1. Ba-Pt-Pd compound Ba₈Pt₂Pd₃ in C2/m, neutral V(Pd) (site 1 of 2), 26-site supercell: DFT-r2SCAN density of states within about 0.4 eV of the Fermi level 0.575 states/eV per atom
2. tantalum molybdenum silicide Ta₃MoSi₂ in Fmm2, (110) surface, 4.3 Å thick: HSE12s+SOC calculated band gap 0.00 eV
3. In5GaP4Sb2 in C222, neutral In vacancy (site 3 of 3), 24-atom cell: r2SCAN+D3(BJ)-ATM calculated widest gap near the Fermi level 0.451 eV, calculated gap between filled and empty levels 0.000 eV
4. RhAlCl6, Co substituting for Rh in a sheet, 1 in 4: GAM ionization energy 6.97 eV
5. strontium iridium oxide Sr₄IrO₆ in R3̄c, Ni(Ir), 1 out of 4: DFT-PBEsol substitution energy 0.32 eV
6. SrZrPdTe3 in P21/m, (010) surface, 8.2 Å film: revTPSS (remark: doubtful: it includes the strain energy of another functional's geometry) surface energy 0.61 J/m2
7. NaIrPb2O6 in R3, neutral Pb-on-Na antisite, 40-atom cell: DFT-r2SCAN mean outward shift of the defect site's first shell of neighbours 0.038 Å, largest shift of a host atom 0.221 Å
8. Ta2WMn in Pmma, (100) surface, 8.9 Å film: r2SCAN+rVV10 density of states within about 0.2 eV of the Fermi level 0.753 states/eV per atom
9. scandium indium nitride ScInN₂ in Pmc2₁: LAK hole mass (harmonic mean over directions) 1.645 m_e
10. In₇P₄As₂Sb in Cm, neutral In(P) (site 4 of 4), 42-site supercell: r2SCAN50 (remark: doubtful: the moment doesn't fit the electron count, so bands are partly filled on this k-mesh) net spin moment of the cell 1 μB, largest spin moment on one atom 0.165 μB
11. Mg-Ir-Zn compound Mg₂Ir₃Zn₆, slab model of the (100) surface, ca. 9 Å thick, in the ordered crystal's own setting: DFT-r2SCAN density of states within about 0.2 eV of the Fermi level 0.457 states/eV per atom
12. Hf-Ir-Pd compound Hf₂IrPd in C2/m, (001) surface, 13.3 Å thick: DFT-r2SCAN work function 4.29 eV
13. Nb3Au2 in I4/mmm, Co substituting for Au, 25% Co: DFT-r2SCAN density of states within about 0.4 eV of the Fermi level 0.834 states/eV per atom
14. Si₂CN₄ in Pc, Mg(Si), 1 out of 8: rVV10+SOC net spin moment of the cell 2 μB, largest spin moment on one atom 0.238 μB, largest orbital moment on one atom, in size 0.000 μB
15. Ca2VO4 in Pbam: DFT-HSE06 energy of formation -2.91 eV/atom
16. zirconium tin oxide ZrSnO₄ in I4₁md: DFT-r2SCAN hole mass (harmonic mean over directions) 1.771 m_e, energy of mixing from SnO2 and ZrO2 in the P42/mnm structure 34.59 meV/atom